With LDA, we obtain for a freestanding sheet of zirconium titanium selenide Zr2TiSe6 [P-31m] (1L nanosheet) an electron affinity of 5.46 eV.
With PBEsol, we obtain for Ni_Ag in chalcopyrite silver aluminum ditelluride (sublattice concentration 1/8) a net spin moment of the cell of 1 μB and a largest spin moment on one atom of 0.626 μB.
Calculations on V_Sb^{0} in Sc4GaC2Sb [P-6m2] (32-atom cell, chemical potentials of the pure elements) with HSE06 (remark: doubtful: it includes the strain energy of another functional's geometry) yield a formation energy of 1.50 eV.
With PBEsol, we obtain for the (110) facet of Heusler HfNi2Al [Fm-3m] (4.3 Å thick layer) a density of states within about 0.2 eV of the Fermi level of 0.956 states/eV per atom.
Calculations on the (100) facet of InSeO3F [P21/m] (8.4 Å thick layer) with r2SCAN+rVV10 yield a surface energy of 0.58 J/m².
With HSE06, we obtain for the (010) facet of In3Ga2PAs4 [Cm] (6.2 Å thick layer) a calculated band gap of 1.00 eV.
Calculations on the Pd-Cu-Sn compound PdCuSn [I4/mmm] with PBEsol yield a formation energy of -0.29 eV per atom.
Calculations on the (11-20) facet of Ba-Ca-Mg-In compound BaCa2Mg2In2 [R-3m] (12.7 Å thick layer) with r2SCAN yield a work function of 3.36 eV.